HfZr2NbO8 in Pmm2 (+2% biaxial strain parallel to (001)) was studied in MACE-MPA-0 (machine-learned potential), where its volume equals 11.8 Å³/atom.

MgZn2HgSe4 in Pmm2 (-1% biaxial strain parallel to (001)) was studied in DFT-PBE, where its volume equals 25.9 Å³/atom.